DFT results

- La2Ag6In in No. 164: r2SCAN meta-GGA interband ε_2 at 0.5 eV 82, interband ε_2 at 0.75 eV 53, interband ε_2 at 1 eV 34, interband ε_2 at 1.25 eV 28, interband ε_2 at 1.5 eV 25, interband ε_2 at 2 eV 13
- Ba2AuZn7 in P-4m2: r2SCAN meta-GGA interband ε_2 at 3 eV 6.2, interband ε_2 at 5 eV 4.7
- Ni9Al2Sn in No. 123: r2SCAN meta-GGA average Bader charge of Ni -0.52 e, average Bader charge of Al 2.02 e, average Bader charge of Sn 0.59 e
- Ca4Th3PuN8 in No. 166: r2SCAN shifted to the HSE06 gap calculated absorption edge offset above E_g 0.04 eV, photon energy at which the direct absorption coefficient reaches 10 μm⁻¹ 2.58 eV, α_direct at λ = 589 nm 8.7 per μm, maximum theoretical PV efficiency for a 0.5-micrometer-thick absorber (direct absorption only) 27.0 %
- Pd2CuAg6 in No. 12: r2SCAN meta-GGA elastic modulus c11 172 GPa, elastic modulus c12 111 GPa, elastic modulus c13 87.6 GPa, elastic modulus c22 148 GPa, elastic modulus c23 111 GPa, elastic modulus c33 172 GPa
- Na4U3NpN8 in No. 166: r2SCAN meta-GGA effective hole mass parallel to the ab plane 7.2 m_e, c-axis hole effective mass 10 m_e
- RbAsH2 in No. 59: r2SCAN meta-GGA m_e* (DOS) 0.37 m_e, effective conduction band density of states (300 K) 5.6e+18 cm⁻³, CB1–CB2 separation 0.59 eV, effective mass of a hole (m*_h) 0.74 m_e, hole density-of-states effective mass 0.94 m_e, effective valence band density of states (300 K) 2.3e+19 cm⁻³
- AgWSbO6 in No. 163: r2SCAN meta-GGA absolute value of the nuclear quadrupole coupling constant of antimony 23.5 MHz, highest NQR transition frequency for Sb 7.06 MHz, EFG tensor eigenvalue V_zz for O 5.29 ×10²¹ V/m², oxygen electric field gradient (EFG) asymmetry parameter 0.76, absolute value of the nuclear quadrupole coupling constant of oxygen 3.27 MHz, highest NQR transition frequency for O 0.901 MHz
- gallium monochloride (GaCl) in No. 12: r2SCAN+rVV10 hole effective mass along the b axis 0.058 m_e, m_h* (2° from a) 1.2 m_e, hole effective mass at 2 degrees from the direction perpendicular to the ab plane 26 m_e
- Rb2Fe4O7 in No. 162: r2SCAN+U average Bader charge of Rb 0.83 e, average Bader charge of Fe 1.85 e, average Bader charge of O -1.29 e
- CrPSe in No. 198: r2SCAN meta-GGA average Bader charge of Cr 1.17 e, average Bader charge of P -0.53 e, average Bader charge of Se -0.64 e
- Nd6IrO12 in No. 148: r2SCAN meta-GGA (remark: 4f levels left out) calculated energy gap 1.10 eV
- RbAg2VBr6 in No. 1: r2SCAN+U+rVV10 m_e* (DOS) 2.6 m_e, effective conduction band density of states (300 K) 1e+20 cm⁻³, energy separation to the next conduction band of the same spin 1.18 eV, energy of the opposite-spin conduction band minimum above the CBM 1.36 eV, effective mass of a hole (m*_h) 1.3 m_e, hole density-of-states effective mass 1.7 m_e
- AgGa3Al in No. 186: r2SCAN meta-GGA number of 4d electrons per silver atom in filled states 9.8, normalized first moment of the occupied Ag 4d projected density of states about E_F -5.38 eV, number of 4s electrons per gallium atom in filled states 1.2, normalized first moment of the occupied Ga 4s projected density of states about E_F -5.55 eV, number of 4p electrons per gallium atom in filled states 2.0, normalized first moment of the occupied Ga 4p projected density of states about E_F -4.36 eV
- CrSnO4 in No. 119: HSE06 hybrid DFT highest Cr on-site moment magnitude within atom-centered spheres 1.86 Bohr magnetons, highest O on-site moment magnitude within atom-centered spheres 0.13 Bohr magnetons
- ScAu5 in No. 189: r2SCAN meta-GGA real part of the dielectric constant at a wavelength of 633 nm 0.59, imaginary part of the dielectric function at 633 nm 14
- LiRh3Sn5 in No. 57: r2SCAN meta-GGA number of 4d electrons per rhodium atom in filled states 8.5, normalized first moment of the occupied Rh 4d projected density of states about E_F -2.75 eV, number of 5s electrons per tin atom in filled states 1.4, normalized first moment of the occupied Sn 5s projected density of states about E_F -7.55 eV, number of 5p electrons per tin atom in filled states 2.5, normalized first moment of the occupied Sn 5p projected density of states about E_F -3.48 eV
- C12H20F2GeN2O2 in No. 15: r2SCAN+rVV10 m_e* (DOS) 6.8 m_e, effective conduction band density of states (300 K) 4.5e+20 cm⁻³, CB1–CB2 separation 0.00 eV, effective mass of a hole (m*_h) 6.7 m_e, hole density-of-states effective mass 7.7 m_e, effective valence band density of states (300 K) 5.3e+20 cm⁻³
- Na3NiPd3O8 in No. 12: r2SCAN+U hole effective mass along the b axis 1.4 m_e, c-axis hole effective mass 4.1 m_e
- NdMg2Cu9 in No. 194: r2SCAN meta-GGA average Bader charge of Nd 1.49 e, average Bader charge of Mg 1.55 e, average Bader charge of Cu -0.51 e
- LaMnRuSi2 in I-4m2: r2SCAN meta-GGA real part of the dielectric constant at a wavelength of 633 nm 1.7, imaginary part of the dielectric function at 633 nm 20
- Cu2AuF6 in No. 15: r2SCAN shifted to the HSE06 gap refractive index at 589 nm at 4° to the c axis 1.61, RI at 589 nm (almost normal to the bc plane) 2.04, n (E ∥ b, λ = 589 nm) 2.04
- RbPTeSe3 in No. 12: r2SCAN+rVV10 EFG tensor eigenvalue V_zz for Rb -2.75 ×10²¹ V/m², rubidium electric field gradient (EFG) asymmetry parameter 0.33, absolute value of the nuclear quadrupole coupling constant of rubidium 8.88 MHz, highest NQR transition frequency for Rb 4.52 MHz, EFG tensor eigenvalue V_zz for P -1.85 ×10²¹ V/m², phosphorus electric field gradient (EFG) asymmetry parameter 0.40
- La5RuZn2 in No. 55: r2SCAN meta-GGA unscreened Drude plasma frequency ħω_p 2.15 eV, minimum Drude plasma frequency over polarization directions 1.81 eV, energy of the lowest plasmon mode 11.10 eV, LSPR quality factor −ε′/ε″ (λ = 633 nm) 0.22, solar absorptance of an opaque sample 39 %, daylight transmittance of a 10 nm film 23 %